compound & symmetry & functional & result \\
\hline
C6H4N2S3 & Cc, #9 & r2SCAN+SOC & energy separation of the spin-split valence bands 1 meV; magnitude of the conduction-band spin splitting 1 meV \\
Li5ReO6 & C2/m, #12 & r2SCAN+SOC & energy separation of the spin-split valence bands 0.00 meV; α (VB spin splitting) 0.00 eV Å; magnitude of the conduction-band spin splitting 0.00 meV; conduction-band spin-splitting coefficient α 0.00 eV Å \\
SrSbO2F & P2_1/m, #11 & r2SCAN+SOC & energy separation of the spin-split valence bands 0.00 meV; α (VB spin splitting) 0.00 eV Å; magnitude of the conduction-band spin splitting 0.00 meV; conduction-band spin-splitting coefficient α 0.00 eV Å \\
B2 KF & - & r2SCAN+SOC & energy separation of the spin-split valence bands 0.00 meV; α (VB spin splitting) 0.00 eV Å; magnitude of the conduction-band spin splitting 0.00 meV; conduction-band spin-splitting coefficient α 0.00 eV Å \\
C14H15NO7 & P21 & r2SCAN+SOC & energy separation of the spin-split valence bands 0.00 meV; magnitude of the conduction-band spin splitting 0.00 meV \\
Hg2CdO2(SO4) & P-1, #2 & r2SCAN+SOC & energy separation of the spin-split valence bands 0.00 meV; α (VB spin splitting) 0.00 eV Å; magnitude of the conduction-band spin splitting 0.00 meV; conduction-band spin-splitting coefficient α 0.00 eV Å \\
Mg3MnH7 & P6_3/mmc, #194 & r2SCAN+SOC & energy separation of the spin-split valence bands 0.00 meV; α (VB spin splitting) 0.00 eV Å; magnitude of the conduction-band spin splitting 0.00 meV; conduction-band spin-splitting coefficient α 0.00 eV Å \\
FrTlS & Pnma & r2SCAN+SOC & energy separation of the spin-split valence bands 0.00 meV; α (VB spin splitting) 0.00 eV Å; magnitude of the conduction-band spin splitting 0.00 meV; conduction-band spin-splitting coefficient α 0.00 eV Å \\
K2TlGaO4 & I-4 & r2SCAN+SOC & energy separation of the spin-split valence bands 0.00 meV; magnitude of the conduction-band spin splitting 0.00 meV \\
C4H4BrCsN2O3 & P21/c & r2SCAN+SOC & energy separation of the spin-split valence bands 0.00 meV; α (VB spin splitting) 0.00 eV Å; magnitude of the conduction-band spin splitting 0.00 meV; conduction-band spin-splitting coefficient α 0.00 eV Å \\
KNa3Al4Se6 & C2/m, #12 & r2SCAN+SOC & energy separation of the spin-split valence bands 0.00 meV; α (VB spin splitting) 0.00 eV Å; magnitude of the conduction-band spin splitting 0.00 meV; conduction-band spin-splitting coefficient α 0.00 eV Å \\
C18H20N2NiO4 & P-1, #2 & r2SCAN+SOC & energy separation of the spin-split valence bands 0.00 meV; α (VB spin splitting) 0.00 eV Å; magnitude of the conduction-band spin splitting 0.00 meV; conduction-band spin-splitting coefficient α 0.00 eV Å \\